- SbGa4As5 [R3m]: r2SCAN density 5.189 g/cm³, mean distance to the nearest neighbour 2.481 Å, lattice constant a 4.008 Å, lattice constant c 53.52 Å, mean distance from the Sb site to its 4 nearest neighbours 2.850 Å
- Zr2PtPd [Cmmm]: r2SCAN density 10.89 g/cm³, mean distance to the nearest neighbour 2.903 Å, lattice constant a 5.922 Å, lattice constant b 7.190 Å, lattice constant c 3.466 Å, mean distance from the Zr site to its 12 nearest neighbours 3.006 Å
- Cs2Ag2HfSeS3 [No. 1]: HSE06 density 4.992 g/cm³, mean distance to the nearest neighbour 2.733 Å, lattice constant a 6.233 Å, lattice constant b 6.259 Å, lattice constant c 7.785 Å, mean distance from Se to its 3 nearest neighbours 2.655 Å
- Ta2NbMo5 [No. 12]: r2SCAN density 11.82 g/cm³, mean distance to the nearest neighbour 2.762 Å, lattice constant a 6.409 Å, lattice constant b 8.997 Å, lattice constant c 5.559 Å, β of the conventional cell 125.0 °
- ordered Mg0.5Cd0.5Se0.5Te0.5 [No. 160]: r2SCAN density 4.627 g/cm³, mean distance to the nearest neighbour 2.685 Å, lattice constant a 4.429 Å, lattice constant c 21.76 Å, mean distance from the Cd site to its 4 nearest neighbours 2.756 Å
- NbV3Au4 [No. 139]: r2SCAN density 13.09 g/cm³, mean distance to the nearest neighbour 2.843 Å, lattice constant a 5.685 Å, lattice constant c 8.112 Å, mean distance from Nb to its 12 nearest neighbours 2.851 Å, mean distance from V to its 12 nearest neighbours 2.851 Å
- SrMgCu2Zn2 [No. 164]: r2SCAN density 5.282 g/cm³, mean distance to the nearest neighbour 2.694 Å, lattice constant a 4.326 Å, lattice constant c 7.172 Å, mean distance from the Cu site to its 7 nearest neighbours 2.631 Å
- Rh5Au4 [No. 139]: r2SCAN density 15.55 g/cm³, mean distance to the nearest neighbour 2.693 Å, lattice constant a 8.364 Å, lattice constant c 3.976 Å, mean distance from Rh to its 12 nearest neighbours 2.777 Å